At the SCAN level, a (11-20) film of LaLuO3 (about 8 Å thick (on the ordered crystal's own axes), with Al for the outermost La) shows an electron affinity of 2.87 eV. At the DFT (PBEsol) level, a (100)-oriented tetragonal Th2Ga surface in I4/mcm, no. 140 (11.2 Å thick film) shows a theoretical band gap of 0.00 eV. At the r2SCAN meta-GGA level, neutral Hf on the Zr site (Hf_Zr) in orthorhombic HfZr2TiO8 in C222, no. 21 (cell size N_atoms = 36) shows a mean outward shift of the defect site's first shell of neighbours of -0.013 Å and a largest shift of a host atom of 0.024 Å. At the rVV10 level, a sheet of 2H-WTe2 in P63/mmc (3 layers) shows an ionization energy of 4.70 eV. At the HSE06 hybrid DFT level, tetragonal YSc2InN4 in I-4m2, no. 119 shows a theoretical smallest direct gap of 1.830 eV. At the DFT-LDA level, the neutral H interstitial (H_i) in triclinic silicon(IV) oxide (SiO2) in P1, no. 1 (24-atom simulation cell, Si-rich chemical potentials) (remark: doubtful: it includes the strain energy of another functional's geometry) shows a defect formation energy of 2.33 eV. According to DFT (PBEsol), a (110)-oriented orthorhombic AlRhCo2 surface in Pmmm, no. 47 (6.3 Å thick film) has a mean distance to the nearest neighbour of 2.498 Å, a distance between the film's outermost nuclei of 4.688 Å and a shortest distance between two atoms of 2.454 Å. At the MACE-MPA-0 (machine-learned potential) level, rhombohedral YGaO3 in R3c, no. 161 shows a bulk modulus of 122 GPa.